Simulation summary

| Crystal | Space group | Method | Net magnetic moment [μB/atom] |
|---|---|---|---|
| tetragonal Al₂YTiO₆ | I-42m | PBE | 0.10 |